With r²SCAN+rVV10, we obtain for a single Au adatom on monolayer MoTe2 a shortest interatomic distance to Te at the equilibrium adsorption site (lowest in energy) of 2.85 Å, a height above the topmost atom of the clean surface at the most stable adsorption site of 2.00 Å, a QTAIM (Bader) charge at the minimum-energy site of -0.23 e and an adatom spin moment magnitude (Hirshfeld) at the preferred adsorption site of 0.37 μB.